DFT results

Compound  Symmetry  Functional  Remark  Average distance from the Pb site to its first coordination shell [Å]
MgCd2Sc6Pb3  C2/m, No. 12  DFT (r2SCAN)  -  3.299
red lead (Pb3O4)  P21/c, No. 14  rVV10  -  2.242
Pb5Si4C3  Pm  DFT (r2SCAN)  doubtful: the result may have an error that comes from the set-up or the analysis  2.567
Pb2CPNIBr  Pm, No. 6  DFT (r2SCAN)  -  3.230